Calculated properties

Q: What does PBE+D3(BJ) give for a neutral N vacancy in wurtzite AlN [P63mc] (under +2.4% of biaxial strain in the (0001) plane, 48-atom cell, N-rich) (remark: doubtful: it includes the strain energy of another functional's geometry)?
A: The defect formation enthalpy ΔHf is 6.23 eV.

Q: What does TPSS give for neutral carbon at an interstitial site in A15 Nb₃Ge (32-atom cell, Nb-rich) (remark: doubtful: it includes the strain energy of another functional's geometry)?
A: The defect formation enthalpy ΔHf is 1.29 eV.

Q: What does optB86b-vdW give for neutral copper at an interstitial site in SnPbGe₂Se₄ [Pm] (32-atom cell, from the pure elements) (remark: doubtful: it includes the strain energy of another functional's geometry)?
A: The defect formation enthalpy ΔHf is 0.71 eV.

Q: What does r²SCAN+D3(BJ) give for a neutral Li vacancy in LiHg3 [P63/mmc] (24-atom cell, Hg-rich) (remark: doubtful: it includes the strain energy of another functional's geometry)?
A: The defect formation enthalpy ΔHf is 0.27 eV.